DFT results

Cs2AgNpO6 (I4/mmm) | DFT-HSE06 (remark: Its Ag is formally divalent, but has no moment here. Opposed spins weren't tried, and may lie lower and have a far wider gap, so this state and its values may be false) | calculated electronic band gap: 1.76 eV
Br6 Cs2 Li1 Sc1 (R$\bar{3}$m, no. 166) | r2SCAN+rVV10 shifted to the HSE06 gap | lowest photon energy with direct absorption coefficient α$_{dir}$ ≥ 1 μm⁻¹: 4.61 eV | calculated offset of the absorption onset above the band gap: 0.19 eV | lowest photon energy with direct absorption coefficient α$_{dir}$ ≥ 10 μm⁻¹: 4.75 eV | direct contribution to the absorption coefficient at 589 nm: 0.00 per μm | ideal solar cell efficiency η (thickness L = 0.5 μm, direct absorption): 0.0 %
Au2 Zn3 (Cmcm, no. 63) | DFT-r2SCAN | average Au Bader charge: -0.71 e | average Zn Bader charge: 0.47 e
Rb6OI2Cl2 (C2/m) | r2SCAN+rVV10 | V$_{zz}$(O): 0.63 ×10²¹ V/m² | EFG asymmetry parameter η at the O site: 0.64 | O quadrupolar coupling constant C$_{Q}$ (absolute value): 0.389 MHz | frequency of the uppermost O NQR line: 0.109 MHz | V$_{zz}$(I): -4.41 ×10²¹ V/m² | EFG asymmetry parameter η at the I site: 0.26
Ag2 Cl8 Na1 Rh1 (P$\bar{1}$, no. 2) | r2SCAN+rVV10 | nearest-neighbour bond length d(Rh–Cl): 2.34 angstrom | nearest-neighbour bond length d(Ag–Cl): 2.41 angstrom | nearest-neighbour bond length d(Na–Cl): 2.73 angstrom
LaCe3O4Br4 (Amm2) | r2SCAN+rVV10 | magnetic moment per atom: 0.25 Bohr magnetons per atom
MnP-type cobalt arsenide | DFT-r2SCAN | magnetic moment per atom: 0.17 Bohr magnetons per atom
BaPtBr4 (I-4m2) | r2SCAN+rVV10 | m* of holes parallel to the (001) plane: 8.4 m_e | m*$_{h}$,∥c: 1.8 m_e